Computed values

When NiPtSr2O6 (space group No. 148) is calculated with PET-OMat-S (machine-learned potential), the K0 is 125 GPa.
We ran SevenNet-0+D3(BJ) (machine-learned potential) on LiHg2TlSe4 (space group I-42m) and found that its lowest optical-branch frequency at the BZ center (negative for an imaginary mode) is 10.43 cm-1.
We ran PBEsol on Nb2NiAl3 (space group R-3m) and found that its DOS within ~0.2 eV of EF is 0.611 states/eV per atom, its Voigt–Reuss–Hill shear modulus is 113.2 GPa, its VRH Young's modulus is 277.3 GPa, its elastic tensor component C11 is 317.1 GPa, its elastic tensor component C12 is 72.33 GPa and its elastic tensor component C13 is 105.0 GPa.
When Rb2N2F (space group No. 12) (+3.6% shear deformation between [001] and [010]) is calculated with PBEsol, the DOS within ~0.2 eV of EF is 0.477 states/eV per atom, the strain-induced change in total energy is 1.080 meV per atom and the shear stress component is 0.455 GPa.